Within SevenNet-0 (machine-learned potential), Hf₃CoPd₂Ge₃ in #38 (remark: without LO-TO splitting) is found to have a highest Γ-point phonon frequency of 223 cm⁻¹.

CoNiSi₄ in #74 was studied in SevenNet-0 (machine-learned potential), where its formation enthalpy equals -0.44 eV atom⁻¹.